{"compound": "IrWO5", "space_group": "Amm2", "system": "(001) biaxial strain, ε = +0.8%", "method": "GGA-PBE", "net magnetic moment μ [μB per atom]": 0.00}
{"compound": "PtPdFe2", "space_group": "P4mm", "method": "DFT-LDA", "net magnetic moment μ [μB per atom]": 1.53}
{"compound": "La2RuAlO6", "space_group": "I4/m", "system": "(001) biaxial strain, ε = -0.5%", "method": "DFT-LDA", "net magnetic moment μ [μB per atom]": 0.10}
{"compound": "BaBi2Co2O7", "space_group": "C2", "method": "PBE+U", "net magnetic moment μ [μB per atom]": 0.00}
{"compound": "LiMnVO5", "space_group": "Pmn21", "method": "PBE+U", "net magnetic moment μ [μB per atom]": 0.38}
{"compound": "CoFe2CrO6", "space_group": "C2/m", "method": "PBE+U", "net magnetic moment μ [μB per atom]": 0.10}
{"compound": "Co2Ti2SiGe", "space_group": "P-6m2", "system": "using the Co2Ni2SiGe cell parameters", "method": "GGA-PBE", "net magnetic moment μ [μB per atom]": 0.37}
{"compound": "Mn3FePd3Ni", "space_group": "Imm2", "method": "GGA-PBE", "remark": "not the ground state", "net magnetic moment μ [μB per atom]": 2.03}